Simulation summary

formula	symmetry	method	electronic DOS in a window of about ±0.2 eV centered on the Fermi energy [states/eV per atom]	avg. Fermi velocity vF [10⁵ m/s]	isotropic shear modulus μ (Hill approximation) [GPa]	aggregate Young's modulus Y (VRH) [GPa]	elastic constant C11 [GPa]	elastic constant C12 [GPa]
SiZrCN	P4/mmm, #123	PBEsol	0.165	10.74	157.1	380.4	603.9	89.25